DFT results

Calculations on a shorted parallel-plate capacitor made of (0001)-oriented WZ Al0.67Sc0.33N and (111)-oriented, titanium-terminated TiN electrodes (8 cation layers, zigzag-chain ordered alloy, rock-salt TiN lattice-matched to the film, abrupt monodomain, interfacial electrode metal plane at the top interface substituted by Pt, polarization directed away from the top interface) with TASK on r²SCAN+rVV10 geometries (remark: the same calculation in HSE06 missed its lab check; the electrode is strained by up to 5.6%; an electrode reconstructed) yield an electron barrier height for polarization directed away from the interface of 2.13 eV, a conduction-band offset from the electrode Fermi level (P toward the interface) of 2.11 eV, a Φp (P pointing away from the interface) of 1.84 eV and a depth of the valence-band maximum below the electrode Fermi level (P toward the interface) of 1.85 eV.
With optB88-vdW//rev-vdW-DF2, we obtain for the reaction HfHF* → HfH* + F* on Hf/N-terminated HfN(100) (remark: the same calculation in rev-vdW-DF2 missed its lab check) a barrier height from the adsorbed reactant to the transition state of 1.50 eV.